RPBE//r2SCAN+rVV10 run on α-cristobalite SiO2(101) slab with 4.9 single Si–OH groups per square nanometer of surface, reaction O-Ti(OMe)3* + H2O → O-Ti(OH)(OMe)2* + MeOH (co-reactant's ligand exchange; following O-H* + Ti(OMe)4 → O-Ti(OMe)3* + MeOH; the grafted Ti is bonded to one O and one OH of the surface), in-plane supercell area of 1.63 nm² (remark: r2SCAN+rVV10 missed its lab check on barriers) finished: activation barrier (from the adsorbed state) = 0.27 eV, transition-state energy (relative to the separated reactants) = -0.02 eV, reverse barrier (from the adsorbed products) = 0.23 eV, overall barrier (largest rise from any state to a later one, desorption included) = 0.27 eV